Computed values

Calculations on ordered ZnTe0.2S0.4Se0.4 (space group P1, #1) with optB88-vdW (remark: doubtful: it includes the strain energy of another functional's geometry) yield a ΔEf of -0.73 eV/atom.
With HSE06, we obtain for TiNb3C2N2 (space group I4/mmm, #139) a D(E) averaged from about 0.4 eV below to about 0.4 eV above EF of 0.340 states/eV per atom.
With PBEsol, we obtain for a neutral missing Ge atom (site 4 of 6) in SnGe11 (space group P-4m2, #115) (24-atom supercell, Ge-rich conditions) a ΔEf of 2.42 eV.
With CAM-B3LYP, we obtain for MoWOsTe4 (space group P-1, #2) (remark: doubtful: it includes the strain energy of another functional's geometry) an excess enthalpy over a mechanical mixture of P-1 Mo2OsTe4 and P-1 W2OsTe4 of -5.075 meV atom⁻¹.
Calculations on Ba2ZnSn(010) (space group P2_1/m, #11) (12.0 Å thin film) with PBEsol yield a valence band maximum below the vacuum level of 2.66 eV.
Calculations on Ga-site Pb (site 1 of 2) in MnGa2S2Se2 (space group C2, #5) (1 in every 10 substituted) with B3LYP yield a calculated gap between the highest occupied and lowest unoccupied levels of 1.301 eV, a net μ_spin per cell of 24 μ_B and a highest spin magnetic moment among all atomic sites of 4.419 μ_B.
With PBEsol, we obtain for a neutral missing Si atom (8-fold site) in TiCo6Si5 (space group P2/m, #10) (48-atom supercell, elemental reference states) a ΔEf of 0.45 eV.
With PET-MAD-S 1.6 (machine-learned potential), we obtain for ordered SrCuSi0.75Ge1.25 (space group Cm, #8) an arithmetic mean of the Voigt and Reuss shear moduli of 38.66 GPa, a Young's modulus E in the Hill approximation of 97.47 GPa, a maximum phonon frequency at Γ (simulation cell) of 347.9 1/cm, a Poisson's ratio (Voigt–Reuss–Hill average) of 0.261, a polycrystalline longitudinal sound velocity of 4.684 km s⁻¹ and a vt (polycrystal) of 2.665 km s⁻¹.
Calculations on Co3Zn(11-20) (space group R-3m, #166) (5.0 Å thin film) with PBEsol yield a work function Φ of 4.45 eV.
Calculations on a neutral missing Se atom in In4HgSeTe2 (space group P2/m, #10) (32-atom supercell, elemental reference states) with PBEsol yield a ΔEf of 1.48 eV.
With AK13, we obtain for Zn-site Co in Sr2ZnTe2F2 (space group P-4m2, #115) (1 in every 4 substituted) a net μ_spin per cell of 3.003 μ_B and a highest spin magnetic moment among all atomic sites of 2.421 μ_B.
With HSE06, we obtain for IrCo (space group P-3m1) a total magnetic moment per atom of 1.10 μB/atom.